Simulation summary

HSE06 run on 4H-silicon carbide (P6₃mc), Fᵢ center, in the lowest form on its migration path (remark: a rival form or path lies close; not checked against measurements) finished: trace of the relaxation volume tensor for q = -1, E_F at the VBM = 8.8 Å³, relaxation volume (charge state -1, electron reservoir at the CBM) = 8.5 Å³
r2SCAN run on monoclinic hafnia (P2₁/c), (Mg_Hf + V_O) complex, in its lowest form at each charge (remark: not checked against measurements) finished: Ω_rel at q = 0 = -1.4 Å³, rate of change of formation energy with (001) in-plane biaxial tensile strain at charge 0 = 20 meV/%, strain coefficient of the formation energy for uniaxial stress along [100], tension positive, charge state q = 0 = -15 meV/%
DD-r2SCAN run on Si (silicon), (Ga_Si + Hᵢ) complex, in its lowest form at each charge finished: Ω_rel at q = 0 = 11.3 Å³, minimum dE_f/dε over defect orientations for biaxial tensile strain in the (001) plane, charge state 0 = -91 meV/%, max. slope of formation energy vs. (001) biaxial tensile strain across orientational variants of the defect, charge 0 = -84 meV/%, minimum ∂E_form/∂ε over orientations, uniaxial tension along [110] with lateral relaxation, charge state 0 = -55 meV/%, dE_f/dε for uniaxial stress ∥ [110] (ε > 0 in tension, q = 0, max. over orientations) = -31 meV/%